According to r2SCAN+rVV10, V2FeSe5 (Cmcm, no. 63) has a volume of 21.1 A^3/atom.

At the DFT (r2SCAN) level, Hf8Si (I4/mmm) shows a L* (CIELAB colour) of 79, a colour parameter a* of 1, a b* (CIELAB color) of 6 and a CIELAB chroma of 6.

According to DFT (r2SCAN), Ra3MgNb2O9 (P-3m1) has an electron effective mass mn* (density of states) of 1.2 mₑ, a Nc at 300 K of 3.3e+19 per cm³, an E_CB2 − E_CB1 of 0.11 eV, an effective mass of a hole (m*h) of 2.5 mₑ, a valence-band density-of-states effective mass of 8.5 mₑ and a valence band effective density of states Nv at 300 K of 6.2e+20 per cm³.

At the DFT (r2SCAN) level, AlZnCuV (P4mm, no. 99) shows a Bader volume averaged over V sites of 13.0 Å3, a Bader volume averaged over Cu sites of 14.9 Å3, a Bader volume averaged over Zn sites of 14.1 Å3 and a Bader volume averaged over Al sites of 11.7 Å3.

According to r2SCAN+rVV10, PaTbSr2P4 (P2/m, no. 10) has a conduction-band effective mass of 0.39 mₑ.

At the r2SCAN+rVV10 level, the Mössbauer signal from 121Sb nuclei in SnLa3Sb2 (Immm, no. 71) shows a Sb IS vs. InSb of 0.90 mm/s, an electric quadrupole interaction parameter eQV_zz for antimony of 0.18 mm/s, a Vzz(Sb) of -0.41 ×10²¹ V/m² and an EFG asymmetry parameter η at the Sb site of 0.64.

According to DFT (r2SCAN), Zr5CdPb3 (P63/mcm) has a reflectance (λ = 450 nm) of 44 %, a reflectance (λ = 550 nm) of 47 %, a reflectance (λ = 633 nm) of 51 % and a reflectance (λ = 650 nm) of 51 %.

According to DFT (r2SCAN), In5PdZr (P4/mmm, no. 123) has an electron occupation of the 4d subshell per zirconium atom of 3.2, an occupied Zr 4d band centre relative to EF of -2.32 eV, an electron occupation of the 4d subshell per palladium atom of 9.3, an occupied Pd 4d band centre relative to EF of -3.95 eV, an electron occupation of the 5s subshell per indium atom of 1.1 and an occupied In 5s band centre relative to EF of -6.22 eV.